Simulation summary

lithium hexafluoromolybdate(IV) in No. 149, biaxially strained by -1.5% in the (0001) plane / LDA / net magnetic moment μ: 0.22 Bohr magnetons per atom